First-principles data

Formula; Space group; System; Functional; Elastic shear modulus [GPa]; E [GPa]
SrTa4O11; No. 182; -; r2SCAN+rVV10; 45; 126
Tl2Ba2CuO6; I4/mmm; -; r2SCAN; 41; 106
Ti4C2O; C2/m; -; r2SCAN; 120; 299
Mg2HgZn2Se5; C2; -; r2SCAN+rVV10; 20; 54
α-ZrSi; Pnma; -; r2SCAN+rVV10; 101; 248
Ba8Sr23LuO32; No. 123; -; r2SCAN; 51; 129
Sc2TiPt3; Immm; -; PBEsol; 54; 146
TiAu2; No. 139; non-spin-polarized; r2SCAN; 38.6; 108
cristobalite-type boron arsenate; -; -; r2SCAN; 47.1; 111
Nb2Te; No. 12; -; r2SCAN+rVV10; 49; 129
NiV2Te2O10; No. 2; -; r2SCAN+U; 56; 133
Cs3(SH)S; No. 14; -; r2SCAN+rVV10; 5; 13
Zr5O2; No. 15; -; r2SCAN; 78; 200
ordered Zr0.8Ti0.2N; No. 87; -; r2SCAN; 157; 394
Ba2Ca2P3; No. 12; -; r2SCAN+rVV10; 24; 59
NaGaSiO4; No. 173; -; r2SCAN; 35; 87
Ti3Si; No. 63; -; r2SCAN; 61; 159
Ba3Ir2O9; R-3c; -; r2SCAN; 32; 85
AgInSnSe4; No. 82; -; r2SCAN+rVV10; 15; 40
LaPdHg; P-62m; -; r2SCAN; 25; 69
Ba24CuSn7O40; No. 82; -; r2SCAN; 26; 66
MoCoP2; No. 194; -; r2SCAN; 131; 328
BiAl(BO3)2; No. 148; -; r2SCAN+rVV10; 82; 213
SrCa4O5; R-3m; -; r2SCAN; 76; 185
AgMgGaSe3; No. 122; -; r2SCAN+rVV10; 17; 47
TaW5; Cmmm; -; r2SCAN; 142; 367
DyBiBr6; R3; -; r2SCAN+rVV10; 6; 17
HfTi4Bi4; I4/m; -; r2SCAN; 27; 69
zinc-blende beryllium telluride; -; -; r2SCAN; 43; 103
C18F16; No. 2; -; r2SCAN+rVV10; 5; 14
Mn4Cu2Ga2N; No. 123; -; r2SCAN; 58; 146
Zr5Sb3As; No. 193; -; r2SCAN; 57; 148